First-principles data

- skippenite (Bi2Se2Te), Zn replacing Bi, substituted fraction x = 1/14: HSE06+D3(BJ) (remark: doubtful: it includes the strain energy of another functional's geometry) substitutional energy 0.52 eV
- CuB4O7 [Cmcm], Ge substituting for B (site 2 of 2), 1 in 16: SevenNet-l3i5 (machine-learned potential) substitutional energy 3.32 eV
- PdTe2 [#164], Cr replacing Pd, substituted fraction x = 1/9: r²SCAN substitutional energy 0.06 eV
- AlIn5P4Sb2 [#1], Sn replacing In (site 1 of 5), substituted fraction x = 1/20: SG4 (remark: doubtful: it includes the strain energy of another functional's geometry) substitutional energy 0.41 eV